First-principles data

DFT-r2SCAN gives chromium gallium silicide (Cr6GaSi) in Pm-3 an average net Bader charge per Cr atom of 0.28 e, an average net Bader charge per Ga atom of -0.70 e and an average net Bader charge per Si atom of -1.00 e.